Calculated properties

Q: What does r²SCAN on r²SCAN+rVV10 geometries give for a surface N atom (bonded to 2 H and Si, and to Hf of the adsorbate; donating an H bond to N; 0.1 Å above the adsorbate-free surface's top heavy atom) beside intact adsorbed Hf(OiPr)4 on β-Si3N4(0001) slab terminated by 6.0 NH2 and 6.0 NH per square nanometer of surface (adsorption density 0.67 nm⁻²)?
A: The ground-state Bader charge of N is -1.64 e and the Bader charge on core-ionised N, counting the hole's positive charge is -1.46 e.